Simulation summary

- Zr3C2 in R-3c, (0001) surface, 5.4 Å film: PBE WF 4.09 eV
- trigonal Te in P3$_2$21, no. 154, (0001) face, film 15.9 angstroms in thickness: PBEsol surface formation energy 0.48 J/m^2
- spinel Ga$_2$O$_4$Zn: PBEsol maximum phonon frequency at Γ (simulation cell) 685.5 cm-1
- Co3Ga in P63/mmc, (0001) surface, 6.1 Å film: PBEsol WF 4.93 eV
- vacancy-ordered double perovskite Cl$_6$PtRb$_2$, neutral missing Pt atom, 36 atoms/cell: r2SCAN+rVV10 calculated largest energy gap near the Fermi level 0.881 eV, calculated HOMO-LUMO energy gap ΔE$_{HL}$ 0.881 eV
- Au$_4$Cr in I4/m, no. 87: PET-OMat-S (machine-learned potential) mean atomic volume 17.3 A^3/atom
- Pb2SnS2Te in C2: PBEsol mean atomic volume 27.5 A^3/atom
- MgO$_2$S$_3$Zn$_4$ in Imm2, no. 44: MACE-MPA-0 (machine-learned potential) mean atomic volume 16.9 A^3/atom
- AsBi$_2$Sb$_3$Se$_4$Te$_5$, 2D sheet: r2SCAN+rVV10 (remark: doubtful: it includes the strain energy of another functional's geometry) mixing enthalpy ΔH$_{mix}$ with respect to Bi$_3$Sb$_3$Se$_4$Te$_5$ and As$_3$Sb$_3$Se$_4$Te$_5$ in the same 2D structure 9.889 meV atom⁻¹
- ordered Sc$_{0.5}$Al$_{0.5}$N in P3m1, no. 156, (11$\bar{2}$0) face, film 5.0 angstroms in thickness: LDA (remark: doubtful: it includes the strain energy of another functional's geometry) surface formation energy 1.87 J/m^2
- ClHf$_2$PS$_2$ in Pm, no. 6, 2D sheet, thickness 1 layer: optB86b-vdW (remark: doubtful) electron affinity (EA) 5.27 eV
- NbPdS$_6$Ta in Cm, no. 8, 2D sheet, thickness 1 layer: rev-vdW-DF2 calculated E$_g$ 0.00 eV
- Al$_6$AsP$_2$Sb$_3$ in P31m, no. 157: PBE (remark: doubtful: the gap is so narrow that the bands may be inverted) effective mass of electrons 0.14 m_e
- In2BP2As in I-4m2, (100) surface, 3.8 Å film: PBEsol ionization potential 4.35 eV
- Ag$_2$CdO$_4$Ti in P$\bar{3}$m1, no. 164, Ti-site Zr, on 1 of 4 sublattice sites: MACE-MPA-0 (machine-learned potential) energy of substitution -0.74 eV
- L12 LaTl$_3$: vdW-DF-cx density of electronic states g(E) within roughly 0.4 eV on either side of the Fermi level 0.403 states/eV per atom
- AlBN$_2$ in P$\bar{4}$m2, no. 115, Al-site Si, -1% biaxial strain in the (001) plane (indexed on the ordered cell), 1 in 8: PBEsol energy of substitution 1.71 eV
- HfO$_8$Si$_2$Zr in I$\bar{4}$m2, no. 119, neutral missing Si atom (site 2 of 2), 36 atoms/cell: PBE+rVV10L total spin magnetic moment of the cell 3.999 μ_B, largest single-site spin moment (m$_{max}$) 0.706 μ_B
- bixbyite In2O3 in Ia-3, Sn substituting for In (site 2 of 2), 1 in 16: PBEsol unit-cell edge length a 10.18 Å, average bond length at the dopant site (6 nearest neighbors) 2.104 Å, ΔV/V (per-atom volumes) 0.585 %
- GeSSe in P3m1, no. 156, 2D sheet, 3 layers thick: r2SCAN+D3(BJ) (remark: doubtful) electron affinity (EA) 6.26 eV
- Zr4Nb2SiCN4 in Cm: PBEsol average distance from C to its 5 nearest neighbors 2.190 Å, average distance from Si to its 5 nearest neighbors 2.566 Å
- ordered Sn$_{0.5}$Ge$_{0.5}$O$_2$ in I$\bar{4}$m2, no. 119, (100) face, film 5.8 angstroms in thickness: PBEsol surface formation energy 0.86 J/m^2
- zinc-blende AlP in F$\bar{4}$3m, no. 216, neutral missing P atom, 32 atoms/cell: PBE total spin magnetic moment of the cell 0.999 μ_B, largest single-site spin moment (m$_{max}$) 0.037 μ_B
- WMoSe4 in C2/m, sheet, 1 layer: LDA ionization potential 5.67 eV